Computed values

rev-vdW-DF2 run on a 4-layer stack of H-MoTe2 in AbA BcB AbA BcB stacking, sites lettered from the bottom, anions in capitals (remark: not checked against measurements) finished: E_VBM − E_vac (top side) = -5.027 eV, vacuum-aligned CBM (top-side vacuum reference) = -4.176 eV
RPBE//rev-vdW-DF2 run on SiO adsorbed on Si-terminated IrSi(011) (axes b < a < c) (remark: the same calculation in rev-vdW-DF2 missed its lab check on binding energies) finished: harmonic Gibbs free energy of adsorption at 10 Pa and 200 °C = -1.40 eV, harmonic Gibbs free energy of adsorption at 10 Pa and 300 °C = -1.14 eV, harmonic Gibbs free energy of adsorption at 10 Pa and 400 °C = -0.89 eV
RPBE//rev-vdW-DF2 run on Ni(CO)4 + O → Ni(CO)3 + CO2 reaction with all species adsorbed on Ni(111) (remark: the barrier may be far too high, as the path may not begin at the reactant's lowest pose; only an estimate, as no saddle converged; a reactant or product has no intact minimum) finished: barrier height from the separately adsorbed reactants = 1.16 eV
rev-vdW-DF2//r2SCAN+rVV10 run on amorphous HfO2 with 0.8 Br per nm² put in place of OH, relative to a starting surface with 6.7 OH per nm², reaction OH(surface) + 1/2 Br2(g) → Br(surface) + 1/2 O2(g) + 1/2 H2(g), 1.20 nm² supercell (remark: not checked against measurements; one patch of a glass that a learned potential made) finished: average reaction energy from zero to this coverage = 1.32 eV
ωB97X-D3(BJ) run on gaseous SnHI2, name: hydridodiiodotin finished: vibrational zero-point energy = 0.206 eV
r2SCAN + transition-state theory with a kT/h prefactor run on N vacancy in the near-interface region of SiO2 on polar-face GaN, 5.9 Å into the GaN from interface 2, the N face, (000-1), of GaN against SiO2, total charge +2, reaction: H in the N vacancy → the vacancy + H on a nearby anion (remark: one path at one site in one model; not checked against measurements) finished: log10(k_forward [s⁻¹]), ZPE included, at 125 °C = -15.0, log10(k_forward [s⁻¹]), ZPE included, at 400 °C = -3.4, log10 of the ZPE-corrected reverse rate constant in s⁻¹ at 125 °C = -1.5, log10 of the ZPE-corrected reverse rate constant in s⁻¹ at 400 °C = 4.6
DFT-PBEsol run on H in an interstitial site at the commensurate CoAl(110)/3C-SiC(111) interface with Si termination on the SiC side, A = 0.90 nm² per solute, coincidence lattice of 8:11 surface meshes, azimuthal rotation 12.4°, SiC strained by 3.1% and -3.3% (remark: the same calculation in r2SCAN missed its lab check; an idealized interface, with no sites tried inside the SiC; the host has moments that may be an artifact; the interface was relaxed in a higher electronic state; includes a transfer of charge that parted faces wouldn't have) finished: Δ(2γ_int) per solute atom in the Rice-Wang model, solute on the SiC fracture surface (negative = embrittling) = -1.26 eV
RPBE run on diffusion of S along the Σ11 (113)[1-10] symmetric tilt GB in fcc Rh (remark: the same calculation in r2SCAN missed its lab check) finished: substitutional sulfur energy relative to the most stable sulfur state there = 0.08 eV, energy of substitutional S paired with an Rh-site vacancy, relative to the lowest-energy S state there = 0.78 eV, interstitial or interstitialcy S defect energy, with the most stable S state there as zero = 0.00 eV
DFT-r2SCAN run on LiPtAl2 in Fm-3m, r2SCAN structure finished: ρ₀λ figure of merit in the constant-mean-free-path approximation = 10.7 ×10⁻¹⁶ Ω m²
RPBE//r2SCAN+rVV10 run on clean Si(001)-(2×1) under +1.5% biaxial strain, reaction SiH3CH3(g) → SiH2CH3* + H* (dissociative adsorption) at the two atoms of one dimer (bare Si and bare Si), 2.44 nm² supercell (remark: r2SCAN+rVV10 missed its lab check on barriers) finished: Ea from the adsorbed state = 0.28 eV, transition state energy with respect to the isolated reactants = 0.20 eV, activation energy of the reverse reaction = 1.91 eV
r2SCAN on r2SCAN+rVV10 geometries run on (0001)-oriented wurtzite-phase ZnO, surface-hydroxylated to 5.6 bridging OH groups/nm², C atom (in C2F3O2; bonded to 2 O and C) of the adsorbed product of the step OH* + CF3COOH → O2CCF3* + H2O, adsorbed at an areal density of 0.92/nm² (remark: the slab has an unscreened polarization field; the product may have lower forms; less sure, as electrons probably drifted into a level that the hole pulls down) finished: Bader charge on C in the core-hole state, including the charge of the hole = 0.56 e, number of electrons gained by the adsorbate on core-hole formation from Bader analysis, which overestimates the charge transfer = 0.44
DFT-r2SCAN run on amorphous InGaZnO4 of low density (5.24 g/cm³), O atom (bonded to 2 Ga and 1 Zn; 2.99 Å from the defect) at an O vacancy (charge 0; the missing O was bonded to 2 In and 1 Zn; nearest metals In at 1.6 Å, In at 1.7 Å, Zn at 2.2 Å, Ga at 3.2 Å and Zn at 3.3 Å) (remark: such values missed their lab check; a learned potential made the glass) finished: ¹⁷O quadrupolar coupling constant C_Q = 3.67 MHz, electric field gradient asymmetry parameter = 0.81
ωB97M-V//ωB97X-D3(BJ) run on the gas-phase dissociative ionization e⁻ + ZrOBr2 → ZrOBr + Br⁺ + 2 e⁻ (remark: not checked against measurements) finished: 0 K thermochemical threshold energy = 16.10 eV
rev-vdW-DF2 with spin-orbit coupling run on a 5-layer stack of WSe2 in AbA CaC AbA BcB CaC stacking, sites lettered from the bottom, anions in capitals (remark: not checked against measurements) finished: VBM energy at K with the top-side vacuum level set to zero = -5.085 eV, share of the VBM partial charge density in layer 1 from the bottom = 0.00 %, share of the VBM partial charge density in layer 2 from the bottom = 0.00 %, share of the VBM partial charge density in layer 3 from the bottom = 0.00 %, share of the VBM partial charge density in layer 4 from the bottom = 1 %, share of the VBM partial charge density in layer 5 from the bottom = 99 %
PBE0-D3(BJ)//ωB97X-D3(BJ) run on gas-phase dissociation MoEtCl → MoEt + Cl (remark: not checked against measurements) finished: bond strength (BDE, 0 K) = 4.38 eV
RPBE//rev-vdW-DF2 run on reaction Mo(N(CH3)2)4(NH3)* → Mo(HN(CH3)2)(N(CH3)2)3(NH2)* on Mo/N-terminated β-Mo2N(001) (remark: this method puts whole depositions too far uphill) finished: reaction energy with each species adsorbed separately = -1.07 eV